PBEsol run on spinel magnesium thioaluminate finished: density = 2.62 g/cm³
r²SCAN+rVV10 run on monoclinic Tl(BF4)F2 [P21, No. 4] finished: density = 5.53 g/cm³, energy above competing phases = -1 meV/atom, cohesive energy = 4.29 eV/atom
PBEsol run on hexagonal MgTc3Co3P4 [P-6m2, No. 187] finished: density = 7.49 g/cm³, states at Fermi level = 0.52 per eV per atom
r2SCAN run on ErMgGa [P-62m] finished: density = 6.65 g/cm³, energy above competing phases = -46 meV/atom, states at Fermi level = 0.11 per eV per atom
r2SCAN run on orthorhombic Ru2Rh2Al3Sn2 [Cmmm, No. 65] finished: density = 8.65 g/cm³, cohesive energy = 5.19 eV/atom, states at Fermi level = 0.358 per eV per atom
r2SCAN run on orthorhombic ZrPtAu [Cmcm, No. 63] finished: density = 14.82 g/cm³, energy above competing phases = -50 meV/atom, cohesive energy = 5.91 eV/atom, states at Fermi level = 0.33 per eV per atom
r2SCAN run on Sc2Co [I4/mcm] finished: density = 4.40 g/cm³, states at Fermi level = 1.04 per eV per atom
r2SCAN run on rhombohedral Cs2Pd3Hg4Bi [R-3m, No. 166], no spin finished: density = 8.97 g/cm³, cohesive energy = 2.06 eV/atom, states at Fermi level = 0.55 per eV per atom